First-principles data

* Ba2ZrSnO6 [#225]: SevenNet-0 (machine-learned potential) highest Γ-point phonon frequency of the simulation cell 725.9 cm⁻¹
* MgBeC4 [#65]: rVV10 highest Γ-point phonon frequency of the simulation cell 1964 cm⁻¹
* AgAuInBS4 [#82]: PET-MAD-S 1.6 (machine-learned potential) highest Γ-point phonon frequency of the simulation cell 589.2 cm⁻¹
* Si3Ge5 [P-43m]: r2SCAN highest Γ-point phonon frequency of the simulation cell 408.1 cm⁻¹, enthalpy of mixing ΔH_mix with respect to pure Fd-3m germanium and Fd-3m silicon 12.02 meV per atom